When Ga2Al2AsSb3 in R3m is calculated with DFT-r2SCAN, the computed band gap Eg is 0.69 eV.

We ran HSEsol on a (11-20)-oriented Al4PAs2Sb surface in R3m (6.1 Å film) (remark: doubtful: the step to a band edge, which was taken from another method's bands, may not hold here) and found that its computed band gap Eg is 0.60 eV.

When a sheet of HfSn3S8 in C2/m (1 layer) is calculated with PBE+D3(BJ), the computed band gap Eg is 0.82 eV.

We ran HSE03 on a (10-10) film of InGaAlAs3 (about 7 Å thick (on the ordered crystal's own axes), with P for the outermost As) and found that its computed band gap Eg is 1.76 eV.